DFT results

Formula  Symmetry  Theory  Unscreened plasma energy of free electrons [eV]  Least unscreened plasma energy over polarisations [eV]  Lowest plasmon [eV]  Plasmonic quality −ε1/ε2 at 633 nm  Sunlight absorbed by an opaque piece [%]  Daylight through a 10 nm film [%]
ThSc₄Mg₃ intermetallic  P4/mmm  DFT-r2SCAN  3.19  2.85  12.40  0.28  36  22